First-principles data

Experimentally, Ge (4-coordinated, Fd-3m) has a bulk modulus of 75 GPa.
Q: What does Tersoff (force field) give for 4H-germanium (initialized in the P63/mmc phase)?
A: The compression modulus is 76 GPa.

Task: estimate the SevenNet-0 (machine-learned potential) result for Pd3ZnO4 in Pm-3n, No. 223.
Answer: compression modulus 163 GPa

Q: What does PET-OMat-S (machine-learned potential) give for TiNbRu2 in P4/mmm, No. 123?
A: The compression modulus is 217 GPa.

Task: estimate the MACE-MPA-0 (machine-learned potential) result for ordered Hf0.5Zr0.5N in P4/nmm, No. 129.
Answer: compression modulus 264 GPa

Q: What does MACE-MPA-0 (machine-learned potential) give for Y2HfSiO7 in Cm, No. 8?
A: The compression modulus is 106 GPa.

Q: What does PET-OMat-S (machine-learned potential) give for Ge5Si7 in P3m1, No. 156?
A: The compression modulus is 72 GPa.

Task: estimate the PET-MAD-S 1.6 (machine-learned potential) result for SnPb3Ge4 in P3m1, No. 156.
Answer: compression modulus 47 GPa

Task: estimate the MACE-MPA-0 (machine-learned potential) result for Zn3SeTe2 in P3m1.
Answer: compression modulus 47 GPa

Task: estimate the PET-MAD-S 1.6 (machine-learned potential) result for Li3SI in R3, No. 146.
Answer: compression modulus 25 GPa

Q: What does MACE-MPA-0 (machine-learned potential) give for ordered PtSi0.25Ge0.75 in Pm, No. 6?
A: The compression modulus is 155 GPa.

Task: estimate the DFT-PBE result for Li2PdH4 in I4/mmm.
Answer: compression modulus 30 GPa

Task: estimate the PET-OMAD-S (machine-learned potential) result for Li3PTe4 in I-42m, No. 121 (remark: doubtful: it relaxed to a cell whose proportions differ from the given one's by over 8%).
Answer: compression modulus 22 GPa